Calculations on an O atom (bonded to 1 Ga and 3 Zn; 2.26 Å from the defect) at an O vacancy (charge +2; the missing O was bonded to 1 Ga and 2 Zn; nearest metals Zn at 1.7 Å, Ga at 2.6 Å, Zn at 3.1 Å, Zn at 3.2 Å and Ga at 3.3 Å) in amorphous Ga-Zn oxide (Ga:Zn = 1:2) with r²SCAN (remark: not checked against measurements; a learned potential made the glass; without the cell's charged background, about 0.2 eV higher per unit of positive charge; with the core hole its sign may differ) yield an initial-state O 1s core-level shift (CLS) from the mean O binding energy in the defect-free film of -0.07 eV and a ΔEB(O 1s, initial state) with respect to the same site in the defect-free cell of -0.24 eV.
With r²SCAN, we obtain for an O atom (bonded to 1 In and 3 Zn; 3.14 Å from the defect) at an O vacancy (charge 0; the missing O was bonded to 1 In, 2 Ga and 1 Zn; nearest metals In at 1.6 Å, Ga at 2.0 Å, Zn at 2.1 Å, Ga at 2.2 Å and Zn at 3.6 Å) in amorphous In-Ga-Zn oxide (In:Ga:Zn = 1:3:2) (remark: not checked against measurements; a learned potential made the glass; with the core hole its sign may differ) an initial-state O 1s core-level shift (CLS) from the mean O binding energy in the defect-free film of -0.43 eV and a ΔEB(O 1s, initial state) with respect to the same site in the defect-free cell of -0.30 eV.